Simulation summary

## Fe8Ga in I4/mmm
PBEsol+DMFT results
calculated band gap: 0.0 eV

## Mg2CdSe3 in Cc, As_Se (site 2 of 3), 1 in every 18 substituted
WC results
remark: doubtful: it includes the strain energy of another functional's geometry
substitutional energy: 2.8 eV

## In7GaTe2Se6 in P3m1, Ga_Se^{0} (site 6 of 6), 48-atom cell, chemical potentials of the pure elements
DFT-LDA results
remark: doubtful: it includes the strain energy of another functional's geometry
formation enthalpy: 2.8 eV

## WMo5N3 in P3m1, Vac_Mo^{0} (site 1 of 5), 36-atom cell, chemical potentials of the pure elements
r²SCAN results
formation enthalpy: 2.2 eV

## ZrS2 in R-3m, two-dimensional structure, 1 layer thick
SevenNet-l3i5+D3(BJ) (machine-learned potential) results
formation energy from the elements: -1.5 eV/atom

## cubic ZnO2, (001) face, 9.8 Å thick
WC results
electron affinity χ: 3.1 eV

## TaNi3, (0001)-cut slab, thickness ≈ 13 Å, Fe substituted for the outermost Ni
GGA-PBEsol results
mean nearest-neighbour distance: 2.505 Å
out-of-plane distance between the outermost atoms: 10.59 Å
dNN between a substituted site and the rest of the film: 2.512 Å

## MgSiPAs in Cc, (010) face, 16.5 Å thick
HISS results
ionization energy: 6.0 eV

## Hf2TaNb3C6 in P-3m1, Vac_Nb^{0} (site 2 of 2), cell size N_atoms = 48
r²SCAN results
near-Fermi-level density of states (DOS, window half-width ≈ 0.4 eV): 0.269 states/eV per atom

## Mo2Ru3Ni3 in P-6m2
DFT-LDA results
near-Fermi-level density of states (DOS, window half-width ≈ 0.4 eV): 0.833 states/eV per atom

## CuInSn in F-43m
GGA-PBEsol results
near-Fermi-level density of states (DOS, window half-width ≈ 0.4 eV): 0.350 states/eV per atom

## Y2CoAl4Ge2 in I4/mmm, (001) face, 9.7 Å thick
r²SCAN results
specific surface energy: 1.0 J/m²

## LaY4Al5 in P4/mmm, (101) face, 10.6 Å thick
r2SCAN+SOC results
remark: doubtful: it includes the strain energy of another functional's geometry
specific surface energy: 1.4 J/m²

## CoAgAl3 in P3m1, Sn_Al (8-fold site), 1 in every 18 substituted
r²SCAN results
near-Fermi-level density of states (DOS, window half-width ≈ 0.4 eV): 0.275 states/eV per atom

## Fe4Ir in I4/m
PET-OMat-S (machine-learned potential) results
bulk modulus: 142 GPa

## Zn5S2SeTe2 in I-4m2, (100) face, 8.1 Å thick
r2SCAN+rVV10 results
electron affinity χ: 3.5 eV